DFT results

1. ZrHfBa2F12 in C222, +0.5% equibiaxial strain in (100): HSE06+BSE binding energy of the lowest direct exciton 2.466 eV, energy of the lowest bright exciton 7.319 eV, refractive index at 589 nm with excitons 1.622
2. CIN in Pmmn: HSE06+BSE binding energy of the lowest direct exciton 1.388 eV, refractive index at 589 nm with excitons 2.017
3. OCl2 in I41/amd, 1 GPa: HSE06+BSE binding energy of the lowest direct exciton 2.256 eV, energy of the lowest bright exciton 2.392 eV
4. C2H6Hg in P21/c: HSE06+BSE binding energy of the lowest direct exciton 1.314 eV, energy of the lowest bright exciton 4.531 eV, refractive index at 589 nm with excitons 1.900
5. AlLaP2O6 in R-3m, in the LaAlB2O6 lattice: HSE06+BSE (remark: doubtful) binding energy of the lowest direct exciton 0.926 eV, energy of the lowest bright exciton 4.337 eV, refractive index at 589 nm with excitons 2.214
6. C3H5N3O4 in Cc, 6 GPa: HSE06+BSE binding energy of the lowest direct exciton 3.435 eV, energy of the lowest bright exciton 3.849 eV
7. CF5NS2 in P-1, +2% equibiaxial strain in (100): HSE06+BSE binding energy of the lowest direct exciton 3.693 eV
8. AgTaO3 in C2/m: HSE06+BSE binding energy of the lowest direct exciton 0.591 eV, refractive index at 589 nm with excitons 2.255